Computed values

ωB97X-D3(BJ) gives gaseous TeO⁻ (doublet, anion of: tellurium monoxide) a zero-point energy of 0.045 eV and a harmonic vibrational wavenumber of 726 cm^-1.

ωB97X-D3(BJ) predicts that gaseous MoO2EtCl⁻ (doublet, anion of: chloro(ethyl)dioxomolybdenum) has a zero-point energy of 1.950 eV.

ωB97X-D3(BJ) predicts that gaseous PdCl⁺ (triplet, cation of: palladium monochloride) has a zero-point energy of 0.021 eV and a harmonic vibrational wavenumber of 345 cm^-1.

ωB97X-D3(BJ) gives gaseous TaS⁺ (triplet, cation of: tantalum monosulfide) (remark: a ground state's spin is unsure) a zero-point energy of 0.039 eV and a harmonic vibrational wavenumber of 627 cm^-1.

ωB97X-D3(BJ) gives gaseous ZnMeI (name: iodo(methyl)zinc) a zero-point energy of 0.991 eV, a lowest vibrational frequency in the harmonic approximation of 106 cm^-1 and a highest harmonic frequency of 3152 cm^-1.

ωB97X-D3(BJ) predicts that gaseous Zr(OtBu)2⁺ (doublet, cation of: bis(tert-butoxo)zirconium) has a zero-point energy of 6.888 eV.

ωB97X-D3(BJ) gives gaseous AlMe3(AsH3)⁻ (doublet, in loosely held pieces, anion of: (arsine)trimethylaluminium) a zero-point energy of 3.442 eV.

ωB97X-D3(BJ) predicts that gaseous RuCpH(CO)2 (name: dicarbonyl(cyclopentadienyl)hydridoruthenium) has a zero-point energy of 3.026 eV.

ωB97X-D3(BJ) gives gaseous SH⁻ (singlet, anion of: sulfanyl radical) a zero-point energy of 0.167 eV and a harmonic vibrational wavenumber of 2699 cm^-1.

ωB97X-D3(BJ) gives gaseous OBr2⁻ (doublet, anion of: oxygen dibromide) a zero-point energy of 0.063 eV.

ωB97X-D3(BJ) predicts that gaseous SnF2Cl⁺ (singlet, cation of: chlorodifluorotin) has a zero-point energy of 0.146 eV.

ωB97X-D3(BJ) predicts that gaseous BH3(PH3)⁺ (doublet, cation of: trihydrido(phosphine)boron) has a zero-point energy of 1.500 eV, a lowest vibrational frequency in the harmonic approximation of 138 cm^-1 and a highest harmonic frequency of 2776 cm^-1.